First-principles data

CeSnO4 (P4/mmm); DFT-r2SCAN; energy of mixing from CeO2 and SnO2 in the Fm-3m structure: 128.1 meV/atom